crystal, case, method, mean Bader charge of Nd [e], mean Bader charge of Hf [e], mean Bader charge of O [e]
antipolar orthorhombic (Pbca) HfO2 with Nd on 12.5% of the cation sites and compensating vacancies on 3.12% of the O sites, "stress-free, one quasi-random Hf28Nd4O62 cell", r2SCAN+rVV10, 2.21, 2.72, -1.37